First-principles data

A Sb atom (in C4H12N2Sb; bonded to 2 N, and to O of the surface) of the adsorbed product of the step O-H* + Sb(NMe2)3 → O-Sb(NMe2)2* + HNMe2 on hydroxylated α-Al2O3(0001), with 15.3 bridging OH per nm² (coverage 0.73 per nm²) was studied in r2SCAN ΔSCF on r2SCAN+rVV10 geometries (remark: not checked against measurements; the product may have lower forms), where its initial-state part of the Sb 3d5/2 shift (relative to Sb bonded to 3 N in gaseous Sb(NMe2)3) equals 0.08 eV.